Computed values

NbMn$_2$Te$_6$ [No. 12]
functional: LDA
calculated band gap E$_g$: 0.00 eV

AlB2-type niobium diboride, [11-20]–[0001] shear strain: +4.5%
functional: optPBE-vdW
spectral reflectance at 589 nm: 71.51 %
589 nm refractive index: 1.885
imaginary part of the refractive index at 589 nm: 4.259
193 nm refractive index: 2.380
imaginary part of the refractive index at 193 nm: 2.327

MnCu$_2$NiTe$_4$ [No. 111]
functional: r2SCAN
magnetic moment per atom: 0.00 μB per atom

Si$_7$C$_6$Ge [No. 160], at a pressure of 3 GPa
functional: GFN1-xTB (tight binding)
cell volume per atom: 12.7 A^3/atom